## ScAuGa intermetallic (space group Pnma)
DFT (r2SCAN) results
average volume per atom: 18.3 A^3/atom

## Sc3RhAu2 intermetallic (space group P4/mmm), neutral gold on the rhodium site, 24 atoms per supercell
DFT (r2SCAN) results
average DOS within approximately ±0.4 eV of the Fermi level: 0.646 states/eV per atom

## Cs2HfCl4Br2 (space group C2/m)
TM results
calculated minimum direct band gap: 3.880 eV

## Zn2Cr3GaSe8 (zinc chromium gallium selenide) (space group R-3m), neutral missing selenium atom (next to 3 Cr and 1 Zn), 28 atoms per supercell
DFT-LDA results
remark: not the ground state; doubtful: the moment doesn't fit the electron count, so bands are partly filled on this k-mesh
net spin magnetic moment per cell: 19.21 μB
maximum site-projected spin moment: 3.648 μB

## BaCaMo2O8 (barium calcium molybdenum oxide) (space group I-4)
hybrid DFT (HSE06) results
volumetric mass density: 4.578 g cm⁻³
mean nearest-neighbour distance: 1.906 angstrom
lattice parameter a: 5.455 angstrom
unit-cell edge length c: 12.12 angstrom
mean bond length at the Ba site for 8-fold coordination: 2.701 angstrom
mean bond length at the Ca site for 8-fold coordination: 2.576 angstrom

## Hf2Pt2Se3Te5 (space group P1), vanadium on the platinum site (site 2 of 2), 1 in every 4 substituted
vdW-DF2 results
average DOS within approximately ±0.4 eV of the Fermi level: 0.315 states/eV per atom
spin polarization near EF: 32.39 %
net spin magnetic moment per cell: 1.242 μB
maximum site-projected spin moment: 1.574 μB

## Au2Ag (space group Pnma), (100) surface, 5.8 Å film
DFT (PBEsol) results
surface energy: 1.24 J/m^2

## Zr2TiGeO8 (space group C222), neutral missing zirconium atom, 48 atoms per supercell
DD-r²SCANH results
calculated E_gap (HOMO-LUMO): 2.269 eV
net spin magnetic moment per cell: 4 μB
maximum site-projected spin moment: 0.730 μB

## ordered PuSe0.75S0.25 (space group Pm-3m)
PBEsol+SOC results
average DOS within approximately ±0.4 eV of the Fermi level: 2.424 states/eV per atom
maximum site-projected spin moment: 4.841 μB
max. abs. orbital moment on a single atom: 2.196 μB
mixing enthalpy with respect to Fm-3m PuSe and Fm-3m PuS: 23.24 meV atom⁻¹

## PtSeO3 (space group P21/m)
r²SCAN+rVV10 results
directionally averaged hole effective mass (harmonic mean): 1.832 mₑ
Voigt–Reuss–Hill shear modulus: 18.78 GPa
E_VRH: 48.16 GPa
ν_VRH: 0.282

## SnGe5Te6 (space group Pm), neutral missing germanium atom (site 3 of 3), 24 atoms per supercell
SOGGA11 results
calculated maximum bandgap in the neighbourhood of the Fermi energy: 0.439 eV
calculated E_gap (HOMO-LUMO): 0.000 eV

## TiAu2Ga intermetallic (space group P4/mmm), neutral missing gold atom, 32 atoms per supercell
DFT (PBEsol) results
average DOS within approximately ±0.4 eV of the Fermi level: 0.707 states/eV per atom
spin polarization near EF: 2.86 %
net spin magnetic moment per cell: 6.188 μB
maximum site-projected spin moment: 0.670 μB